DFT results

rev-vdW-DF2 run on adsorbed HCO on Ir(111) with preadsorbed PF₃ at 2.9 per nm², A = 1.03 nm² finished: shortest C–Ir bond length between adsorbate and surface = 1.95 Å, shortest O–Ir bond length between adsorbate and surface = 2.18 Å, internal C-H bond length of the adsorbate = 1.11 Å, internal C-O bond length of the adsorbate = 1.26 Å